Simulation summary

ωB97M-V/SMD//B3LYP-D4 with no outer waters gives [Fe(CH2N5)(OH)(H2O)4] (solvent: water) (octahedral, quintet, ligand bound by 1 ring N; ligand, in any protonation state: 5-aminotetrazolate) a Fe–ligand Wiberg bond order (ring N donor) of 0.21, a Wiberg bond index (WBI) between Fe and the hydroxo ligand of 0.37, a smallest Wiberg bond order among the Fe–OH2 bonds of 0.11 and a WBI_max(Fe–OH₂) of 0.12.